DFT results

With r2SCAN meta-GGA, we obtain for the (110) face of tetragonal La₂AsSb (space group P4/mmm, No. 123) (18.9 Å thick) an electronic DOS in a window of about ±0.2 eV centered on the Fermi energy of 0.053 states/eV per atom.
With HSEsol+SOC, we obtain for Sc6RuP2 (space group P-62m) an electronic DOS in a window of about ±0.2 eV centered on the Fermi energy of 0.924 states/eV per atom.
With optB86b-vdW, we obtain for the (001) surface of TiCoAl (space group Cmcm) (4.0 Å film) an electronic DOS in a window of about ±0.2 eV centered on the Fermi energy of 1.265 states/eV per atom.
Calculations on hexagonal Ba₂Ga₃Si (space group P-6m2, No. 187) with r2SCAN meta-GGA yield an electronic DOS in a window of about ±0.2 eV centered on the Fermi energy of 0.527 states/eV per atom.